First-principles data

Compound  Case  Theory  Remark  Result
a free-standing (100) film of 6 cation layers cut from polar orthorhombic (Pca21) ZrO2  polar axis c, with 3 H2O taken up on each face per 26 Å² cell  r2SCAN+rVV10  not checked against measurements; some molecules are loosely bound and turn easily; sensitive to the arrangement of H  mean M–(μ_3-O) bond distance on the face with the higher vacuum energy level 2.14 Å; average Bader charge of O bonded to 3 cations at the surface with the higher vacuum level -1.34 e; mean bond distance of OH attached to 1 cation on the side with the higher vacuum level 2.13 Å; mean q_Bader of OH bound to 1 cation (face with higher E_vac) -0.68 e; ⟨d(OH–cation)⟩ for OH shared by 2 cations (higher-vacuum-level surface) 2.16 Å; average Bader charge of OH bridging 2 cations on the termination with the higher vacuum level -0.68 e
vacuum-separated Hf0.5Zr0.5O2 (111) slab containing 5 cation planes and constructed from the non-centrosymmetric orthorhombic structure (space group Pca2_1)  polar axis c, Hf and Zr in alternate planes, at -3% biaxial strain, bare, faces named by its polarization as cut  r2SCAN+rVV10  not checked against measurements; the film left that phase as it relaxed, and what it became depends on the search  avg. O bond length (O CN = 3, negative polar face) 2.19 Å; Bader charge averaged over O atoms bound to 3 cations on the face with negative polarization charge -1.34 e; avg. O bond length (O CN = 4, negative polar face) 2.21 Å; Bader charge averaged over O atoms bound to 4 cations on the face with negative polarization charge -1.34 e